Computed values

1. rutile TiO2 with 2 In for Ti and 2 F for O in 8 formula units, lowest arrangement found, stress-free, space group Amm2, the ideal rutile cell's axes a ≤ b, single domain at 0 K and fixed strain: DFT (PBEsol) (remark: the same calculation in r2SCAN+rVV10 missed its lab check; undoped rutile TiO2 comes out much too soft) large-signal permittivity along b over ±1 MV/cm 61.5, polarization change ΔP along b under a field of 1 MV/cm applied in the stiffer sense 5.23 μC cm⁻², stored energy density at 1 MV/cm along the b axis for the stiffer field polarity 2.54 J/cm³, ΔP_b from 0 to 1 MV/cm (E ∥ b, softer sense) 5.48 μC cm⁻², stored energy density U under an electric field of 1 MV/cm in the more polarizable sense along b 2.71 J/cm³
2. rutile TiO2 with 2 Ga for Ti and 1 O vacancy in 8 formula units, lowest arrangement found, stress-free, space group P1, the ideal rutile cell's axes a ≤ b, single domain at 0 K and fixed strain: DFT (PBEsol) (remark: the same calculation in r2SCAN+rVV10 missed its lab check; functionals disagree on whether it's polar; seems to include a switch that may be irreversible; the cell is polar, so this may be a frozen ferroelectric's response; undoped rutile TiO2 comes out much too soft) large-signal permittivity along b over ±1 MV/cm 135, polarization change ΔP along b under a field of 1 MV/cm applied in the stiffer sense 10.28 μC cm⁻², stored energy density at 1 MV/cm along the b axis for the stiffer field polarity 5.04 J/cm³, ΔP_b from 0 to 1 MV/cm (E ∥ b, softer sense) 13.50 μC cm⁻², stored energy density U under an electric field of 1 MV/cm in the more polarizable sense along b 3.32 J/cm³
3. perovskite compound SrTiO3, (110) film at +0.5% biaxial strain, space group Cc, pseudocubic axes a ≤ b, single domain at 0 K and fixed strain: DFT (PBEsol) (remark: the same calculation in r2SCAN+rVV10 missed its lab check; functionals disagree on how polar it is; seems to include a switch that may be irreversible; the cell is polar, so this may be a frozen ferroelectric's response; omits the quantum motion that keeps real SrTiO3 non-polar) large-signal ε_r (E ⊥ film plane, ±1 MV/cm) 297, induced out-of-plane polarisation at a field of 1 MV/cm, in the stiffer sense 10.25 μC cm⁻², energy stored per unit volume at a through-thickness field of 1 MV/cm of the stiffer polarity 4.31 J/cm³
4. Zr-doped anatase TiO2 (3 Zr replacing Ti per 8 f.u.), single SQS, zero stress, space group P2, ideal anatase axes with a ≤ b, single domain at 0 K and constant strain: DFT (PBEsol) (remark: the same calculation in r2SCAN+rVV10 missed its lab check; seems to include a switch that may be irreversible; the cell is polar, so this may be a frozen ferroelectric's response) large-signal permittivity along b over ±1 MV/cm 81.8, polarization change ΔP along b under a field of 1 MV/cm applied in the stiffer sense 4.71 μC cm⁻², stored energy density at 1 MV/cm along the b axis for the stiffer field polarity 1.96 J/cm³, ΔP_b from 0 to 1 MV/cm (E ∥ b, softer sense) 9.59 μC cm⁻², stored energy density U under an electric field of 1 MV/cm in the more polarizable sense along b 2.65 J/cm³
5. SrTiO3-based perovskite alloy with 1 La on the Sr sublattice and 1 Al on the Ti sublattice per 4 formula units, single-domain (001) film at 0 K, biaxial strain of -2%, lowest-energy atomic arrangement found, space group P2, pseudocubic basis with a ≤ b, constant-strain values: DFT (PBEsol) (remark: the same calculation in r2SCAN+rVV10 missed its lab check; for one orientation of the dopants; omits the quantum motion that keeps real SrTiO3 non-polar) large-signal ε_r (E ⊥ film plane, ±1 MV/cm) 85.3, induced out-of-plane polarisation at a field of 1 MV/cm, in the stiffer sense 7.33 μC cm⁻², energy stored per unit volume at a through-thickness field of 1 MV/cm of the stiffer polarity 3.47 J/cm³
6. Be-alloyed rock-salt MgO containing 8 Be in place of Mg per 16 formula units, monodomain at 0 K and constant strain, one unstressed quasi-random configuration, SG P1, pseudocubic lattice parameters a ≤ b ≤ c: r2SCAN+rVV10 with PBEsol's Born charges and ε∞ (remark: not checked against measurements; the rock-salt cell is probably only metastable; r2SCAN+rVV10 misses the rise in permittivity seen in real (Be,Mg)O films) large-signal permittivity along b over ±1 MV/cm 17.4, polarization change ΔP along b under a field of 1 MV/cm applied in the stiffer sense 1.40 μC cm⁻², stored energy density at 1 MV/cm along the b axis for the stiffer field polarity 0.69 J/cm³, ΔP_b from 0 to 1 MV/cm (E ∥ b, softer sense) 1.51 μC cm⁻², stored energy density U under an electric field of 1 MV/cm in the more polarizable sense along b 0.77 J/cm³
7. Ruddlesden-Popper Ba3Sn2O7, stress-free, space group I4/mmm, the ideal Ruddlesden-Popper cell's axes a ≤ b, single domain at 0 K and fixed strain: r2SCAN+rVV10 with PBEsol's Born charges and ε∞ (remark: not checked against measurements) large-signal permittivity along b over ±1 MV/cm 18.5, induced polarisation along the b axis at 1 MV/cm 1.55 μC cm⁻², b-axis energy storage density (ESD) at 1 MV/cm 0.77 J/cm³
8. Ruddlesden-Popper Sr3Ti2O7 supercell (2 f.u.) in which Zr replaces 1 of the Ti atoms, stress-free, space group C2, the ideal Ruddlesden-Popper cell's axes a ≤ b, single domain at 0 K and fixed strain: DFT (PBEsol) (remark: the same calculation in r2SCAN+rVV10 missed its lab check; the cell is polar, so this may be a frozen ferroelectric's response; its symmetry isn't settled) large-signal permittivity along b over ±1 MV/cm 126, induced polarisation along the b axis at 1 MV/cm 11.05 μC cm⁻², b-axis energy storage density (ESD) at 1 MV/cm 3.91 J/cm³